{"compound": "the gas-phase ligand exchange PtH(MeCp)(CH3)2 + AlH3 → PtH2(MeCp)(CH3) + AlH2(CH3)", "method": "PW6B95-D3(BJ)//ωB97X-D3(BJ)", "remark": "not checked against measurements", "enthalpy change at 298 K from the separated reactants to the singlet activated complex of step 2 of 2 [kJ mol⁻¹]": -30.6}
{"compound": "Ti2N", "space_group": "P42/mnm", "system": "dissolved Pd, rich limits set by the pure elements or spontaneous vacancies, ignoring other compounds", "method": "PBEsol on r2SCAN geometries", "remark": "the same calculation in r2SCAN missed its lab check", "equilibrium Ea for Ti-vacancy-assisted diffusion from the ground-state site, Ti-rich [eV]": 5.86, "N-rich equilibrium activation enthalpy of diffusion via V_Ti, with its most stable site as the zero of energy [eV]": 3.65}
{"compound": "amorphous InZnO_x (In/Zn = 1/5)", "system": "O atom (neighbours Zn at 1.91 Å (which has 4 O), Zn at 1.96 Å (3 O), Zn at 2.03 Å (4 O), In at 2.16 Å (5 O); 2.51 Å from the defect) at an O vacancy (charge 0; the missing O was bonded to 1 In and 3 Zn; nearest metals Zn at 1.7 Å, Zn at 1.7 Å, Zn at 1.7 Å, In at 2.5 Å and In at 3.4 Å)", "method": "DFT (r2SCAN)", "remark": "not checked against measurements; a learned potential made the glass; with the core hole its sign may differ", "ΔEB(O 1s, initial state) with respect to the pristine-film O average [eV]": -0.02, "O 1s binding energy shift in the initial-state approximation, relative to the same atom without the defect [eV]": 0.37}
{"compound": "gas-phase ligand exchange via proton transfer Ga(CH3)3 + CH3C(O)OH → Ga(CH3C(O)O)(CH3)2 + CH4", "method": "PW6B95-D3(BJ)//ωB97X-D3(BJ)", "remark": "the same calculation in ωB97M-V missed its lab check on activation energies", "enthalpy of activation at 298 K (singlet pathway, from separated reactants) [kJ mol⁻¹]": -26.6}